Simulation summary

compound  space group  case  functional  remark  surface energy σ [J m⁻²]
Ag2HgGeTeSe3  Cm  (110) surface  DFT (r2SCAN)  -  0.24
Ca2Zn3Pb6  Cmcm  (130) surface  DFT (r2SCAN)  -  0.51
(311)-oriented C15b LaMgNi4 surface  -  spin polarization neglected  r2SCAN+rVV10  -  1.71
(210)-oriented cubic Laves phase ScNi2 surface  -  spin polarization neglected  DFT (r2SCAN)  -  2.12
(21-30)-oriented Nb2Mn3Ni surface  P6_3/mmc  -  DFT (r2SCAN)  -  2.35
tetragonal Fe2B  I4/mcm  (101) surface  DFT (r2SCAN)  -  2.63
(213)-oriented Ba2CuOsO6 surface  I4/m  -  DFT (r2SCAN)  -  0.68
(100)-oriented Heusler Fe2TiAl surface  -  -  DFT (r2SCAN)  -  2.10
BaCaSi  Pnma  (201) surface  DFT (r2SCAN)  -  0.65
(100)-oriented Hf2Zn3 surface  Cmcm  -  DFT (r2SCAN)  -  1.89
(0001)-oriented Th3AsN3 surface  R3m  -  DFT (r2SCAN)  may be polar  1.35
AgCdInS3  Cm  (100) surface  r2SCAN+rVV10  may be polar  0.66
(10-1)-oriented ScTi5N6 surface  C2/m  -  DFT (r2SCAN)  -  1.48
(21-31)-oriented SrCu6As4 surface  P-6m2  -  DFT (r2SCAN)  -  0.45
W2C  P-31m  (10-11) surface  DFT (r2SCAN)  -  2.94
(11-20)-oriented CaCu5-type YNi5 surface  -  -  DFT (r2SCAN)  -  2.16
(001)-oriented Ti3AlO surface  Cmcm  -  DFT (r2SCAN)  -  1.93
(001)-oriented Ta2V2C3 surface  C2/m  -  DFT (r2SCAN)  -  2.41
(20-1)-oriented Sn5Se6 surface  C2/m  -  r2SCAN+rVV10  -  0.34
(110)-oriented L12 Cu3Au surface  Pm-3m  -  DFT (r2SCAN)  -  1.54
(111)-oriented antiperovskite Mn3RhN surface  -  -  DFT (r2SCAN)  -  1.91
(102)-oriented BaPt2S3 surface  P4_12_12  -  DFT (r2SCAN)  may be polar  0.86
(100)-oriented Rb2Te5 surface  C2/m  -  r2SCAN+rVV10  -  0.28
(101)-oriented AgBi2F12 surface  P-1  -  r2SCAN+rVV10  -  0.21